Formula	Symmetry	Theory	Remark	Highest zone-center phonon frequency [cm⁻¹]
Y2Sc2Si3	P-6m2	DFT (PBEsol)	without LO-TO splitting	366
iron nickel fluoride (FeNiF4)	Cmmm	DFT (PBEsol)	without LO-TO splitting	444
Ni2GeSi	P21/m	DFT (PBE)	without LO-TO splitting	380
niobium tungsten titanium carbide (NbW3Ti2C6)	C2/m	PET-OMAD-S (machine-learned potential)	without LO-TO splitting	705
Ni3Sn2Sb2	C2/m	DFT (PBEsol)	without LO-TO splitting	244
W3Ge2Si4	C2/m	DFT (PBE)	without LO-TO splitting	400
InGaNAs	P3m1	DFT (PBEsol)	without LO-TO splitting	538
hafnium molybdenum nitride (HfMoN2)	P-6m2	PET-OMAD-S (machine-learned potential)	without LO-TO splitting	577
FeNi2	I4/mmm	SevenNet-l3i5 (machine-learned potential)	without LO-TO splitting	302
lead tin iodide (PbSnI6)	R3	PET-OMAD-S+D3(BJ) (machine-learned potential)	without LO-TO splitting	156
LiSbSe2	P4/nmm	PBE+D3	without LO-TO splitting	251
hafnium tantalum silicide (HfTaSi)	Fmmm	MACE-MPA-0 (machine-learned potential)	without LO-TO splitting	279
titanium molybdenum sulfide (TiMoS4)	Cm	DFT-LDA	without LO-TO splitting	413
WMoGe2Si2	Cmmm	DFT (PBE)	without LO-TO splitting	379
CoCu5	P2/m	MEAM (force field)	without LO-TO splitting	231
indium gallium antimonide (In4GaSb5)	Cm	DFT (PBE)	without LO-TO splitting	187